Computed values

r2SCAN, of the electrons alone, at long wavelengths predicts that tetragonal Mg2SeS (P-4m2) has an optical anisotropy Δn of 0.001 and a refractive index n of 2.003.